{"formula": "monoclinic Ca2Cd3Cu2", "sg": "C2/m, no. 12", "case": "biaxially strained by +1.6% in the (001) plane, cell otherwise fixed", "xc": "DFT (PBEsol)", "D(E) averaged from about 0.2 eV below to about 0.2 eV above E_F [states/eV per atom]": 0.468, "energy relative to the unstrained structure [meV atom⁻¹]": 3.651, "average in-plane stress (σ_xx + σ_yy)/2 (tensile > 0) [GPa]": 1.761}
{"formula": "monoclinic AlSbSe4", "sg": "C2/m, no. 12", "xc": "rVV10", "D(E) averaged from about 0.2 eV below to about 0.2 eV above E_F [states/eV per atom]": 0.425}